formula & space group & system & theory & remark & result \\
\hline
amorphous oxide with a metal composition of In:Ga:Zn = 1:4:1 & - & Ga atom (bonded to 4 O; 3.54 Å from the defect) at an O vacancy holding two H (charge 0; as two H on metals; the missing O was bonded to 2 Ga and 1 Zn; nearest metals Ga at 1.8 Å, Ga at 2.4 Å, Zn at 2.6 Å, Ga at 3.0 Å and Ga at 3.6 Å) & LAK on r2SCAN geometries & such values missed their lab check; a learned potential made the glass; includes a lasting rearrangement of the glass & ⁷¹Ga quadrupolar coupling constant C_Q 20.3 MHz \\
the reaction Ru(PF3)2* → Ru(PF3)* + PF3* on Ru/Si-terminated CsCl-type RuSi(110) precovered with 6.2 P per nm² & - & 0.97 nm² cell & r2SCAN+rVV10//rev-vdW-DF2 & this method puts whole depositions too far uphill; the surface itself rearranges; the layer rearranges into a higher form than its reference, and a lower one may exist & energy change of the surface reaction, each species adsorbed on its own 0.25 eV \\
c-BP & - & Pb-on-B substitution (Pb_B) & r²SCAN & - & Bader charge of the Pb atom in charge state +1 0.60 e; Bader charge of the Pb atom in charge state 0 0.55 e \\
MoF6(ads) → MoF5(ads) + F(ads) on Mo(110) at an Al precoverage of 14.3 nm⁻² & - & 1.12 nm² cell & rev-vdW-DF2 & this method missed its lab check on clean surfaces' barriers; an adsorbed state may be short-lived; the saddle is mainly another motion than the bond's breaking & activation energy (E_a) relative to the adsorbed reactant state 0.18 eV \\
amorphous oxide with a metal composition of In:Ga:Zn = 2:3:1 & - & O atom (bonded to 1 In, 1 Ga and 1 Zn; 2.84 Å from the defect) at an O vacancy holding two H (charge +2; as one H on metal and a hydroxyl; the missing O was bonded to 1 In and 2 Ga; nearest metals Ga at 1.9 Å, In at 2.1 Å, Ga at 2.5 Å, In at 3.1 Å and Ga at 3.5 Å) & LAK on r2SCAN geometries & such values missed their lab check; a learned potential made the glass & ¹⁷O C_Q 4.95 MHz \\
the second intermediate in the aqueous cleavage of the Si-N bond of Si(OSiH3)(NH2)2-NHSiH3 (a cluster model of silicon oxynitride) by HF2⁻ with NH4⁺ & - & 3 further explicit waters, etchant at 1 mol/L, its parts already together, associative path; at this point: adduct & B3LYP-D4/C-PCM & - & Si–N(leaving group) distance 1.713 Å; silicon–fluorine distance in the new bond 1.715 Å; new bond–leaving group bond angle 91 ° \\
rhombohedral AlLaO3 & R-3c & vanadium-on-Al substitution, net spin 0 μB at charge +2 and 1 μB at charge +1 & DD-r2SCAN & such values missed their lab check & vertical emission energy for radiative electron capture at charge state +2 3.44 eV; E_opt (vertical), electron photoionization to the conduction band from charge +1 5.37 eV; E_em^vert (h⁺ capture, initial q = +1) 0.88 eV; optical ionization energy (vertical) for hole detrapping from charge +2 2.81 eV \\
the aqueous cleavage of the Si-O bond of Si(OH)3-OB(OH)2 (a cluster model of borosilicate glass) by two HF & - & 3 further explicit waters, etchant at 1 mol/L, its parts already together, associative path & ωB97M-V/C-PCM//B3LYP-D4 & this method missed its lab check; in ωB97M-V/SMD it lies below a neighboring minimum, so is no barrier from that side & TS2 free energy referenced to the free reactants (H-transfer step, T = 25 °C) 29.7 kJ/mol \\